DFT results

cubic Ta3Ti [Fm-3m, #225], neutral missing Ti atom, 32-atom supercell
functional: r2SCAN
DOS within ~0.4 eV of E_F: 1.364 states/eV per atom

cubic Li2AuGe [F-43m, #216], neutral missing Li atom (next to 4 Au and 4 Li), 32-atom supercell
functional: PBE
DOS within ~0.4 eV of E_F: 0.275 states/eV per atom

Ta3Ga2 [P4/mbm]
functional: PBE
DOS within ~0.4 eV of E_F: 0.355 states/eV per atom

hexagonal Laves phase zirconium dialuminide
functional: LAK
DOS within ~0.4 eV of E_F: 0.323 states/eV per atom